Compound & Symmetry & Case & Functional & Remark & Result \\
\hline
ordered Hf$_{0.5}$Zr$_{1.5}$N & No. 164 & - & rMS-RPBEl & - & electronic density of states near the Fermi level (within about 0.4 eV) 0.714 states/eV per atom \\
YAgSn & P63mc & (10-10) surface, 8.1 Å film & r²SCAN & - & computed energy gap 0.00 eV \\
titanium silicide (Ti$_{5}$Si) & No. 155 & (10-10) facet, 8.6 Å slab & GGA-PBEsol & - & surface energy per unit area 2.21 J/m^2 \\
matlockite-type BaFCl(100) surface & - & 4.4 Å slab & GGA-PBEsol & - & surface energy per unit area 0.36 J/m^2 \\
Ni$_{2}$AuSn$_{4}$ intermetallic & No. 166 & (10-11) facet, 7.2 Å slab & HSE & - & electronic density of states near the Fermi level (within about 0.2 eV) 0.337 states/eV per atom \\
FeRhNi$_{2}$ intermetallic & No. 139 & (100) facet, 7.1 Å slab & r²SCAN & - & computed energy gap 0.00 eV \\
erbium titanium germanide (ErTiGe) & - & slab cut parallel to the (001) plane, slab thickness of about 8 Å & GGA-PBEsol & - & lattice constant a 4.004 Å; average nearest-neighbour interatomic distance 2.784 Å; distance between the outermost atomic planes 5.154 Å \\
Sc$_{2}$Fe$_{3}$Al intermetallic & No. 194 & - & r²SCAN & doubtful & cell volume per atom 15.3 Å3/atom \\
vanadium silver sulfide (V$_{4}$AgS$_{8}$) & No. 119 & (001) facet, 14.4 Å slab & r2SCAN+D3(BJ) & - & E$_{vac}$ − E$_{F}$ 5.73 eV \\
Ag$_{2}$In$_{2}$GeO$_{6}$(010) surface & No. 12 & 9.5 Å slab & GGA-PBEsol & - & electron affinity 4.30 eV \\
magnesium lead selenide (MgPbSe$_{2}$) & No. 160 & (11-20) facet, 12.0 Å slab & r²SCAN & - & electron affinity 3.05 eV \\
Ti$_{3}$In intermetallic & No. 221 & (111) facet, 7.1 Å slab & r2SCAN+SOC & - & electronic density of states near the Fermi level (within about 0.2 eV) 1.848 states/eV per atom \\
ordered Cd$_{0.6}$Zn$_{0.4}$Te(100) surface & No. 119 & 6.7 Å slab & r²SCAN & - & electron affinity 3.54 eV \\
Sc$_{4}$TaP$_{3}$N$_{2}$ & No. 44 & - & r²SCAN & - & average distance from P to its 6 nearest neighbors 2.561 Å \\
indium manganese gallium fluoride (InMnGaF$_{6}$) & No. 149 & (11-20) facet, 10.9 Å slab & r2SCAN+rVV10 & - & computed energy gap 3.18 eV \\
yttrium copper phosphide (YCuP) & No. 109 & (110) facet, 6.9 Å slab & LDA & doubtful: it includes the strain energy of another functional's geometry & surface energy per unit area 1.63 J/m^2 \\
Hf$_{2}$VS$_{4}$Se$_{2}$ & No. 12 & - & optB86b-vdW & doubtful: it includes the strain energy of another functional's geometry & formation energy -1.33 eV/atom \\
Nb2MoNi & P4/mmm & - & LDA & - & electronic density of states near the Fermi level (within about 0.2 eV) 1.003 states/eV per atom; average Fermi velocity 3.134 10⁵ m/s \\
vanadium molybdenum chromium nitride (VMo$_{2}$CrN$_{4}$) & No. 187 & W$_{\mathrm{Mo}}$, 1 of 8 replaced & PET-MAD-S 1.6 (machine-learned potential) & - & substitution energy E$_{sub}$ 0.42 eV \\
TiAlO3 & Pnma & - & GGA-PBEsol & - & formation energy -2.93 eV/atom \\
CeCu₂Si₂ & - & film with its surfaces parallel to the (100) planes, thickness ~8 Å, Y replacing the outermost Ce atoms & GGA-PBEsol & - & electronic density of states near the Fermi level (within about 0.2 eV) 0.920 states/eV per atom \\
Sc3CuAl2 & - & (101) film, about 12 Å thick ({310} on the underlying cubic axes) & HSEsol & - & E$_{vac}$ − E$_{F}$ 3.59 eV \\
ruthenium boride (Ru$_{2}$B$_{3}$) & No. 194 & Cr$_{\mathrm{Ru}}$, 1 of 16 replaced & HISS+SOC & - & electronic density of states near the Fermi level (within about 0.4 eV) 0.162 states/eV per atom \\
rubidium manganese chloride (Rb$_{2}$MnCl$_{6}$) & No. 225 & - & SCAN & - & maximum spin magnetic moment on a single atom 2.940 μ_B \\